Simulation summary

Calculations on the reaction O-H* + Ru(dmpd)2 → O-Ru(dmpd)* + Hdmpd (Ru(dmpd)2 = bis(2,4-dimethylpentadienyl)ruthenium) at a full inhibitor layer of bis(dimethylamino)dimethylsilane (bound by SiMe2(NMe2)2 + H* → SiC4H12N* + C2H7N; 2.1 per nm²), less one molecule per cell, on amorphous SiO2 with 4.1 OH per nm² (1.45 nm² cell) with rev-vdW-DF2//r2SCAN+rVV10 (remark: not checked against measurements; one patch of a glass that a learned potential made; the reference layer relaxed to a lower form; the slab has a lower form) yield a ΔE‡ relative to the separated reactants of 0.72 eV, an activation barrier relative to the adsorbed state of 1.43 eV, a shift of the transition-state energy by the inhibitor, inhibited less uninhibited surface, each at its best site of 0.54 eV, an E(adsorbed products) − E(separated reactants) of -0.24 eV and an E(separated products) − E(separated reactants) of 1.14 eV. Calculations on the reaction Mo(NMe2)4 → Mo(NMe2)3* + NMe2* (Mo(NMe2)4 = tetrakis(dimethylamido)molybdenum) at a full inhibitor layer of acetylacetone (enol) (bound by Hacac → C5H7O2* + ½ H2; 2.7 per nm²) on bare (110) face of tungsten (slab cell with a surface area of 1.48 nm²) with optB88-vdW//r2SCAN+rVV10 (remark: not checked against measurements; a structure isn't fully relaxed; from a constrained structure, not a true saddle; its electronic state is in doubt; the inhibitors move aside, over an unknown barrier) yield a ΔE‡ relative to the separated reactants of 4.86 eV, an activation barrier relative to the adsorbed state of 5.75 eV and a shift of the transition-state energy by the inhibitor, inhibited less uninhibited surface, each at its best site of 9.03 eV. Calculations on the reaction [C4H8O]* + Ru(tmm)(CO)3 → [C4H8O]Ru(tmm)(CO)2* + CO (Ru(tmm)(CO)3 = tricarbonyl(trimethylenemethane)ruthenium) at a full inhibitor layer of butanal (bound by butanal → C4H8O*; 0.9 per nm²) on a-Si3N4 with an areal density of 4.3 per nm² for NH2 and 4.3 per nm² for NH (slab cell with a surface area of 1.16 nm²) with optB88-vdW//r2SCAN+rVV10 (remark: not checked against measurements; a spectator ligand has slipped on or left its metal; its edge-sharing tetrahedra may be unusually reactive; one patch of a glass that a learned potential made; the slab has a lower form) yield a ΔE‡ relative to the separated reactants of 1.94 eV, an activation barrier relative to the adsorbed state of 2.85 eV, an E(adsorbed products) − E(separated reactants) of 1.80 eV and an E(separated products) − E(separated reactants) of 1.81 eV. Calculations on the reaction AlEt3 → AlEt2* + Et* (AlEt3 = triethylaluminium) at a full inhibitor layer of aniline (bound by aniline → C6H6N* + ½ H2; 1.9 per nm²), less one molecule per cell, on bare Ru(0001) (1.57 nm² cell) with rev-vdW-DF2//r2SCAN+rVV10 (remark: not checked against measurements; an unconfirmed saddle) yield a ΔE‡ relative to the separated reactants of -2.36 eV. With ωB97M-V//r2SCAN+rVV10, we obtain for the reaction C4H10O3P* + H2O → BuPO3H2 + OH* at a full inhibitor layer of butylphosphonic acid (bound by BuPO3H2 + OH* → PC4H10O3* + H2O; 3.3 per nm²) on amorphous HfO2 surface with an OH density of 6.7 nm⁻² (slab cell with a surface area of 1.19 nm²) (remark: r2SCAN+rVV10 missed its lab check on layers' densities and losses; one patch of a glass that a learned potential made; the saddle may be that of another motion) a ΔE‡ relative to the separated reactants of 0.07 eV. With optB88-vdW//r2SCAN+rVV10, we obtain for the reaction HfCp(NMe2)3 → Hf(C5H5)(NMe2)2* + NMe2* (HfCp(NMe2)3 = (cyclopentadienyl)tris(dimethylamido)hafnium) at a full inhibitor layer of benzotriazole (bound by benzotriazole → C6H4N3* + ½ H2; 4.7 per nm²), less one molecule per cell, on bare (111) face of copper (slab cell with a surface area of 1.48 nm²) (remark: not checked against measurements; a surface atom is drawn up, over an unknown barrier; from a constrained structure, not a true saddle; the inhibitors move aside, over an unknown barrier) a ΔE‡ relative to the separated reactants of 1.83 eV, an activation barrier relative to the adsorbed state of 2.88 eV and a shift of the transition-state energy by the inhibitor, inhibited less uninhibited surface, each at its best site of 2.23 eV. With HSE06-D3(BJ)//r2SCAN+rVV10, we obtain for the reaction O-H* + Mo(NMe2)4 → O-Mo(NMe2)3* + HNMe2 (Mo(NMe2)4 = tetrakis(dimethylamido)molybdenum) at a full inhibitor layer of aniline (bound by aniline + OH* → C6H6N* + H2O; 4.5 per nm²), less one molecule per cell, on amorphous Al2O3 surface with an OH density of 7.2 nm⁻² (slab cell with a surface area of 1.11 nm²) (remark: not checked against measurements; from a constrained structure, not a true saddle; one patch of a glass that a learned potential made; the slab has a lower form) a ΔE‡ relative to the separated reactants of 4.44 eV, an activation barrier relative to the adsorbed state of 5.23 eV and a shift of the transition-state energy by the inhibitor, inhibited less uninhibited surface, each at its best site of 5.46 eV. With optB88-vdW//r2SCAN+rVV10, we obtain for the reaction Ru(EtCp)2 → Ru(EtCp)* + EtCp* (Ru(EtCp)2 = bis(ethylcyclopentadienyl)ruthenium) on bare (110) face of molybdenum (slab cell with a surface area of 1.12 nm²) (remark: r2SCAN+rVV10 missed its lab check on barriers; a higher saddle may lie on the way; crowded by its periodic images) a ΔE‡ relative to the separated reactants of -2.18 eV.